First-principles data

* BaPbSO6 (P312): hybrid DFT (HSE06) crystallographic density Dx 6.017 g/cm^3, average distance from each atom to its closest neighbor 1.842 Å, unit cell dimension a 5.184 Å, c-axis lattice parameter 5.603 Å, average distance from the Ba site to its 6 nearest neighbors 2.685 Å